Calculated properties

At the r²SCAN level, a (1 1 0)-oriented surface of half-Heusler HfPtPb (11.3 Å film) shows a surface formation energy of 1.6 J/m².
At the r²SCAN level, the (11-20) surface of PtPd2Te6 in R-3 (10.5 Å film) shows a surface formation energy of 0.5 J/m².
According to PET-OMat-S (machine-learned potential), a (3 1 1)-oriented surface of L12 FePd3 (6.9 Å film) has a surface formation energy of 1.6 J/m².
At the PET-MAD-S 1.6 (machine-learned potential) level, a (1 1 1)-oriented surface of cubic Sc6Ga2N in Fm-3m, no. 225 (10.0 Å film) shows a surface formation energy of 1.4 J/m².